Computed values

formula, symmetry, functional, colour parameter L*, CIELAB a*, b*, chroma C*
CaYRh, I4mm, r2SCAN+rVV10, 76, 4, 10, 11
Ti4Ga3, P6_3/m, r2SCAN meta-GGA, 78, 0.00, -2, 2
VWMo, Amm2, r2SCAN meta-GGA, 80, 0.00, 1, 1
Hf3Re2Tl, P4/mmm, r2SCAN meta-GGA, 78, -2, -2, 3
Sc2NbNi9, P4/mmm, r2SCAN meta-GGA, 83, 0.00, 0.00, 0.00
Ni3Cu2, R-3m, r2SCAN meta-GGA, 86, 1, 3, 3
Y10Sn3As3, P-62m, r2SCAN meta-GGA, 71, 3, 1, 3
SmIrSb, Pnma, r2SCAN meta-GGA, 70, 4, -1, 4
SrMg2, Fd-3m, r2SCAN meta-GGA, 90, -3, 22, 22
Tb4HfAl15, R-3m, r2SCAN meta-GGA, 80, 0.00, -1, 1
La6P3TeSe2, C2/m, r2SCAN+rVV10, 55, -9, -8, 12
ZrRh2Zn, Fm-3m, r2SCAN meta-GGA, 70, 12, -9, 15
SrGa2Al6, P4/mmm, r2SCAN meta-GGA, 89, -1, -2, 2
Sn3AsSe2, I4/mmm, r2SCAN+rVV10, 86, -2, 2, 3
Sr2Pd6Sb3, P-62m, r2SCAN meta-GGA, 78, 1, -1, 1
Ta3C2As, P6_3/mmc, r2SCAN meta-GGA, 83, 1, 2, 2
YSc2PdO, P4/mmm, r2SCAN meta-GGA, 73, -5, 8, 9
V2RhPd, P4/mmm, r2SCAN meta-GGA, 83, 3, 1, 4
YNiSi3, I4mm, r2SCAN meta-GGA, 80, 1, -1, 1
Zr3Pd2PtIn3, P-62m, r2SCAN meta-GGA, 79, 0.00, 6, 6
Ta5Mo, C2/m, r2SCAN meta-GGA, 74, 3, -1, 3
La6C2O3N, C2/m, r2SCAN meta-GGA, 53, -3, 3, 4
La2Rh5Cu5, Pmmm, r2SCAN meta-GGA, 83, 0.00, 5, 5
V2CoRh, P4/mmm, r2SCAN meta-GGA, 82, 1, -2, 2
V5Mo4Rh, P4/mmm, r2SCAN meta-GGA, 82, 2, 2, 3
TaRh6Pt2, C2/m, r2SCAN meta-GGA, 87, 1, 2, 2
Sc2PtAu, Pmc2_1, r2SCAN meta-GGA, 75, -1, 5, 5
LaRu2SiAs, I4mm, r2SCAN meta-GGA, 72, -1, 2, 3
NiSi2P3, Imm2, r2SCAN meta-GGA, 71, -2, -5, 5
ScAgZn4, P6/mmm, r2SCAN meta-GGA, 78, 4, 2, 5
La2Pd4Zn3In, P-4m2, r2SCAN meta-GGA, 80, 0.00, 7, 7
Y3Mg2RhIr2In, Amm2, r2SCAN meta-GGA, 79, 0.00, -1, 1